DFT results

formula	case	functional	remark	result
the aqueous reaction SiF(SiH3)3 + H2O → HF + Si(OH)(SiH3)3	undissociated molecules at 1 mol/L in pure water, no explicit solvent	PBE0-D3(BJ)/SMD//B3LYP-D4	checked against only a few measurements; the continuum hydrates HF too weakly	ΔG of reaction (25 °C) 28.7 kJ mol⁻¹
process H2O + In(OH)2(PH2)(H2O) → PH3 + In(OH)3(H2O) in the aqueous phase	undissociated species, c = 1 mol/L, pure H2O as implicit solvent only	DLPNO-CCSD(T)/CBS//B3LYP-D4 plus ωB97M-V/SMD solvation	checked against only a few measurements	ΔG of reaction (25 °C) 21.9 kJ mol⁻¹
process Br2 + InCl2(SbH2)(H2O) → SbH2Br + InBrCl2(H2O) in the aqueous phase	undissociated species, c = 1 mol/L, pure H2O as implicit solvent only	LC-ωPBE-D3(BJ)/SMD//B3LYP-D4	checked against only a few measurements	ΔG of reaction (25 °C) -224.7 kJ mol⁻¹
process HF + SiF2(OH)(CH2SiH3) → SiH3(CH3) + SiF3(OH) in the aqueous phase	undissociated species, c = 1 mol/L, pure H2O as implicit solvent only	DLPNO-CCSD(T)/CBS//B3LYP-D4 plus ωB97M-V/SMD solvation	checked against only a few measurements; the continuum hydrates HF too weakly	ΔG of reaction (25 °C) -113.0 kJ mol⁻¹
aqueous reaction H2O + H4O7Si4 (SMILES O[Si]12O[SiH]3O[SiH](O[SiH](O3)O1)O2) → H6O8Si4 (SMILES O[SiH]1O[SiH]2O[SiH](O1)O[Si](O)(O)O2)	undissociated species, c = 1 mol/L, pure H2O as implicit solvent only	DLPNO-CCSD(T)/CBS//B3LYP-D4 plus ωB97M-V/SMD solvation	checked against only a few measurements	ΔG of reaction (25 °C) -46.7 kJ mol⁻¹
aqueous reaction H2O2 + H12Si6 (SMILES [SiH2]1[SiH2][SiH2][SiH2][SiH2][SiH2]1) → H2O + H12OSi6 (SMILES O1[SiH2][SiH2][SiH2][SiH2][SiH2][SiH2]1)	undissociated species, c = 1 mol/L, pure H2O as implicit solvent only	LC-ωPBE-D3(BJ)/SMD//B3LYP-D4	checked against only a few measurements	ΔG of reaction (25 °C) -465.8 kJ mol⁻¹
process CH3C(O)OOH + Si(GeH3)3(SiH2OH) → CH3COOH + Si(GeH3)3(OSiH2OH) in the aqueous phase	undissociated species, c = 1 mol/L, pure H2O as implicit solvent only	ωB97M-V/C-PCM//B3LYP-D4	checked against only a few measurements	ΔG of reaction (25 °C) -505.3 kJ mol⁻¹
the aqueous reaction H2O + Ge(OH)(GeH3)2(SiH3) → Ge(OH)2(GeH3)2 + SiH4	undissociated molecules at 1 mol/L in pure water, no explicit solvent	ωB97M-V/C-PCM//B3LYP-D4	checked against only a few measurements	ΔG of reaction (25 °C) -27.8 kJ mol⁻¹
H2O2 + Ti(OH)3(OHf(OH)3) → Hf(OH)3(OOH) + Ti(OH)4 (in water)	undissociated species, c = 1 mol/L, pure H2O as implicit solvent only	ωB97M-V/C-PCM//B3LYP-D4	checked against only a few measurements	ΔG of reaction (25 °C) 5.2 kJ mol⁻¹
the aqueous reaction HF + Zn(OH)(OSn(OH)3)(H2O)2 → SnF(OH)3 + Zn(OH)2(H2O)2	undissociated molecules at 1 mol/L in pure water, no explicit solvent	ωB97M-V/SMD//B3LYP-D4	checked against only a few measurements; the continuum hydrates HF too weakly	ΔG of reaction (25 °C) -26.1 kJ mol⁻¹; electronic reaction energy ΔE 7.5 kJ mol⁻¹
H2O + Zr(OH)3(OHf(OH)3) → Hf(OH)4 + Zr(OH)4 (in water)	undissociated species, c = 1 mol/L, pure H2O as implicit solvent only	DLPNO-CCSD(T)/CBS//B3LYP-D4 plus ωB97M-V/SMD solvation	checked against only a few measurements	ΔG of reaction (25 °C) 12.4 kJ mol⁻¹
HF + Ga(OH)2(OGaF2(H2O))(H2O) → GaF3(H2O) + Ga(OH)3(H2O) in aqueous solution	undissociated species, c = 1 mol/L, pure H2O as implicit solvent only	DLPNO-CCSD(T)/CBS//B3LYP-D4 plus ωB97M-V/SMD solvation	checked against only a few measurements; the continuum hydrates HF too weakly	ΔG of reaction (25 °C) 3.8 kJ mol⁻¹
process H2O + Si(OH)3(NHSiF3) → SiF3(NH2) + Si(OH)4 in the aqueous phase	undissociated species, c = 1 mol/L, pure H2O as implicit solvent only	ωB97M-V/C-PCM//B3LYP-D4	checked against only a few measurements	ΔG of reaction (25 °C) -47.5 kJ mol⁻¹
aqueous reaction H3PO4 + [B(OH)3(OSiH3)]⁻ → [P(O)(OH)2(OB(OH)3)]⁻ + SiH3(OH)	undissociated species, c = 1 mol/L, pure H2O as implicit solvent only	PBE0-D3(BJ)/SMD//B3LYP-D4	checked against only a few measurements	ΔG of reaction (25 °C) -45.6 kJ mol⁻¹
HCl + Zr(OH)3(OZr(OH)3) → ZrCl(OH)3 + Zr(OH)4 (in water)	undissociated species, c = 1 mol/L, pure H2O as implicit solvent only	PBE0-D3(BJ)/SMD//B3LYP-D4	checked against only a few measurements	ΔG of reaction (25 °C) -38.6 kJ mol⁻¹
the aqueous reaction H2O2 + GaCl2(PH2)(H2O) → H2O + GaCl2(OPH2)(H2O)	undissociated molecules at 1 mol/L in pure water, no explicit solvent	r2SCAN-D4/SMD//B3LYP-D4	checked against only a few measurements	ΔG of reaction (25 °C) -318.0 kJ mol⁻¹
the aqueous reaction CH3C(O)OOH + GeH(OH)(SiH3)2 → CH3COOH + GeH(OH)(SiH3)(OSiH3)	undissociated molecules at 1 mol/L in pure water, no explicit solvent	ωB97M-V/C-PCM//B3LYP-D4	checked against only a few measurements	ΔG of reaction (25 °C) -447.9 kJ mol⁻¹
the aqueous reaction H2O2 + SiF2(OH)(OSiH3) → SiF2(OH)(OOH) + SiH3(OH)	undissociated molecules at 1 mol/L in pure water, no explicit solvent	LC-ωPBE-D3(BJ)/SMD//B3LYP-D4	checked against only a few measurements	ΔG of reaction (25 °C) 41.5 kJ mol⁻¹
process H2O2 + SiH2(OH)(GeH3) → H2O + SiH2(OH)(OGeH3) in the aqueous phase	undissociated species, c = 1 mol/L, pure H2O as implicit solvent only	ωB97M-V/C-PCM//B3LYP-D4	checked against only a few measurements	ΔG of reaction (25 °C) -458.6 kJ mol⁻¹
the aqueous reaction H2O + GeH4 → H2 + GeH3(OH)	undissociated molecules at 1 mol/L in pure water, no explicit solvent	ωB97M-V/SMD//B3LYP-D4	checked against only a few measurements	ΔG of reaction (25 °C) 1.5 kJ mol⁻¹; electronic reaction energy ΔE 14.8 kJ mol⁻¹
process H2O + GeH(OH)2(SiH3) → H2 + Ge(OH)3(SiH3) in the aqueous phase	undissociated species, c = 1 mol/L, pure H2O as implicit solvent only	PBE0-D3(BJ)/SMD//B3LYP-D4	checked against only a few measurements	ΔG of reaction (25 °C) -19.6 kJ mol⁻¹
the aqueous reaction SiHF2(GeH3) + H2O → SiF2(OH)(GeH3) + H2	undissociated molecules at 1 mol/L in pure water, no explicit solvent	ωB97M-V/C-PCM//B3LYP-D4	checked against only a few measurements	ΔG of reaction (25 °C) -102.7 kJ mol⁻¹
process HF + Si(OH)2(NHSiH3)2 → SiH3(NH2) + SiF(OH)2(NHSiH3) in the aqueous phase	undissociated species, c = 1 mol/L, pure H2O as implicit solvent only	r2SCAN-D4/SMD//B3LYP-D4	checked against only a few measurements; the continuum hydrates HF too weakly	ΔG of reaction (25 °C) -76.9 kJ mol⁻¹
the aqueous reaction H2SO4 + Hf(OH)3(OHf(OH)3) → S(O)2(OH)(OHf(OH)3) + Hf(OH)4	undissociated molecules at 1 mol/L in pure water, no explicit solvent	ωB97M-V/SMD//B3LYP-D4	checked against only a few measurements	ΔG of reaction (25 °C) -30.7 kJ mol⁻¹; electronic reaction energy ΔE -25.1 kJ mol⁻¹